Calculated properties

According to DFT (PBEsol), HfPd4Al3 [#166] (-3% equibiaxial strain in (0001)) has a mean atomic volume of 15 Å3/atom. At the CHGNet 0.3.0 (machine-learned potential) level, ordered Sn0.5Si0.5O2 [#149] (-1.5% equibiaxial strain in (0001)) shows a mean atomic volume of 20 Å3/atom. According to DFT (PBEsol), TlRbLi2TeSe [Pm] (+1.5% biaxial strain in the (001) plane) (remark: doubtful) has a harmonic average of the effective mass of holes over crystal directions of 0.496 m0. At the BLYP level, MgCu2WN4 [#121] (+3% strain along [100], no Poisson relaxation) shows a computed electronic band gap of 0.0 eV. At the DFT-LDA level, Mg2Ir2Ga3 [C2/m] (+2.4% biaxial strain in the (001) plane, other dimensions held) shows a computed electronic band gap of 0.0 eV. At the mBJ level, ScSiIO6 [#149] shows a harmonic average of the effective mass of holes over crystal directions of 0.748 m0 and a median energy of optical transitions of 5.523 eV. According to LAK, GaSiO3 [#162] has a mean atomic volume of 12 Å3/atom. At the PET-MAD-S 1.6 (machine-learned potential) level, Sc2HfZr3Al6 [#1] shows a mean atomic volume of 19 Å3/atom. At the BLYP level, Ba3As2S8 [P-3m1] (-1.5% biaxial strain in the (0001) plane) shows a CBM effective mass of 0.38 m0. At the HSE06 hybrid DFT level, Zr5Si2C3 [#166] (cell parameters taken from Zr5Ga2C3) shows a computed electronic band gap of 0.0 eV. According to r²SCANh, C12H14N4O2 [#14] (at p = 4.5 GPa) has a computed electronic band gap of 3.9 eV. At the r2SCAN meta-GGA level, Tl2RuCl2Br4 [#12] shows a highest spin magnetic moment among all atomic sites of 1.510 μ_B. According to r2SCAN meta-GGA, Cu2NbVO6 [#146] (-1.5% uniaxial deformation along [0001]) (remark: doubtful) has a harmonic average of the effective mass of holes over crystal directions of 3.278 m0. At the evGW0@r²SCAN level, AgInOS [#14] shows an E_onset (α = 10 μm⁻¹) of 2.801 eV, a R at 589 nm of 21.47 %, an optical constant n at 589 nm of 2.676, a k (589 nm) of 0.342, an optical constant n at 193 nm of 2.139 and a k (193 nm) of 1.586. According to r2SCAN meta-GGA, Zn4S2SeTe [#6] has a CBM effective mass of 0.18 m0. At the DFT-LDA level, Pd2CuSn [#225] (cell parameters taken from Ni2CuSn) shows a computed electronic band gap of 0.0 eV.